AgO4I(100) surface (space group I-42m, #121) (7.8 Å thick film) was studied in RPBE, where its electron affinity equals 5.91 eV.
ordered Ga0.5Al0.5N(010) surface (space group Pmc21, #26) (5.5 Å thick film) was studied in PBE, where its electron affinity equals 3.54 eV.
Cl substituting for C (site 2 of 3) in ZrTa4C5 (space group R-3m) (1 in 20) was studied in r2SCAN+SOC, where its density of states within about 0.4 eV of the Fermi level equals 0.284 states/eV per atom.
The (0001) surface of Mn3Sn (space group P63/mmc) (6.5 Å film) was studied in r2SCAN, where its density of states within about 0.2 eV of the Fermi level equals 0.846 states/eV per atom, its spin polarisation near the Fermi level equals -42.00 % and its largest spin moment on one atom equals 3.814 μB.
Within PBE, Fe2CoNiB4 (space group Pm, #6) is found to have a density of states within about 0.4 eV of the Fermi level of 0.513 states/eV per atom, a spin polarisation near the Fermi level of -35.73 % and a largest spin moment on one atom of 0.621 μB.
Within rVV10, the (110) surface of ZrTiN2 (space group P4/mmm) (4.5 Å film) is found to have a density of states within about 0.2 eV of the Fermi level of 0.612 states/eV per atom.
Within revTPSS, Sb substituting for Ge (site 2 of 2) in GeSi2N4 (space group Pm) (1 in 4) (remark: doubtful: it includes the strain energy of another functional's geometry) is found to have a substitution energy of 4.55 eV.
Li3P (space group P6/mmm) was studied in r2SCAN+D3(BJ), where its mean electron effective mass equals 0.39 m_e.
Within revPBE+D3(BJ), neutral interstitial oxygen in GeS2 (space group P42/nmc, #137) (S-rich case, periodic cell with 24 atoms) (remark: doubtful: it includes the strain energy of another functional's geometry) is found to have a formation energy of -0.20 eV.
Within SevenNet-0 (machine-learned potential), a neutral Ga vacancy in GaVC2 (space group R3m) (28-atom cell, from the pure elements) is found to have a formation energy of 4.08 eV.
The (110) surface of zinc-blende CdS (space group F-43m) (8.2 Å film) was studied in PW91, where its electron affinity equals 4.27 eV. In experiments on CdS (P63mc), the electron affinity is 4.5 eV (n-type).
Within SCAN, Ir3RuSe8 (space group R-3, #148) (remark: doubtful: it includes the strain energy of another functional's geometry) is found to have an energy of mixing from RuSe2 and IrSe2 in the Pa-3 structure of 6.042 meV/atom.
Within PET-OMat-S (machine-learned potential), HfN (space group P63mc, #186) is found to have a formation energy of -1.42 eV/atom. Experimentally, HfN (B1, Fm-3m) has a formation enthalpy of -88.2 kcal/mol (298 K).
rock salt MgO was studied in r2SCAN, where its computed widest gap near the Fermi level equals 5.728 eV and its computed gap between filled and empty levels equals 5.728 eV. Experiment gives it a band gap of 8.0 eV (rock-salt, approximate value).
Within r2SCAN, CoCuGe2(100) surface (space group Pmn21, #31) (3.5 Å thick film) is found to have a density of states within about 0.2 eV of the Fermi level of 0.862 states/eV per atom.
PbGe(110) surface (space group F-43m, #216) (13.7 Å thick film) was studied in r2SCAN, where its work function equals 4.49 eV.
Within PET-MAD-S 1.6 (machine-learned potential), ordered Sc0.5Al0.5N(110) surface (space group P4/mmm, #123) (6.5 Å thick film) is found to have a surface energy of 1.28 J/m2.
Within PET-OMat-S (machine-learned potential), Pb6S5Se (space group C2/m, #12) is found to have a volume of 27.6 Å³/atom.
Zinc incorporated on the indium sublattice in Sc2InN3 (space group P-3m1, #164) (+3% biaxial strain in the (0001) plane (cubic {111}), 1 in 4 substituted) was studied in HSE06, where its computed widest gap near the Fermi level equals 2.145 eV and its computed gap between filled and empty levels equals 0.000 eV.
cristobalite-type BAsO4 was studied in PBE0@PBE, where its computed smallest direct gap equals 7.677 eV.
Zinc incorporated on the arsenic sublattice in RhNiAs (space group P4/nmm, #129) (25% Zn doping) was studied in PBEsol (remark: doubtful), where its density of states within about 0.4 eV of the Fermi level equals 0.642 states/eV per atom.
A 2D sheet of HfTaSe4 (space group C2/m, #12) (1 layer thick) was studied in PBE+D3(BJ), where its density of states within about 0.2 eV of the Fermi level equals 0.364 states/eV per atom.
Tellurium incorporated on the phosphorus sublattice in wurtzite BP (site fraction 1/18) was studied in LDA (remark: doubtful: it includes the strain energy of another functional's geometry), where its substitution energy equals 3.87 eV.
ordered GeS0.5Se0.5 (space group Pmc21, #26) was studied in rev-vdW-DF2, where its lattice constant a equals 3.791 Å, its lattice constant b equals 8.637 Å, its lattice constant c equals 10.87 Å, its density equals 4.782 g/cm³, its mean distance to the nearest neighbour equals 2.504 Å and its mean spacing of the layers equals 5.436 Å.